Crystal & Symmetry & Functional & Phonon-limited temperature coefficient of resistivity α (300 K) [% per K] \\
\hline
SrAuSiH & P3m1 & PBEsol & 0.41 \\
MgPtBi & F-43m & PBEsol & 0.35 \\
HfZrZnN & Cmcm & PBEsol & 0.38 \\
CrB-type ThRu & - & PBEsol & 0.35 \\
orthorhombic LaPdCd$_{2}$ intermetallic & Cmcm & PBEsol & 0.34 \\
beta-niobium monohydride & - & PBEsol & 0.38 \\
tetragonal cesium titanium bismuth hydride CsTi$_{2}$Bi$_{2}$H & P4/mmm & PBEsol & 0.36 \\
S-phase MgCuAl$_{2}$ & - & PBEsol & 0.39 \\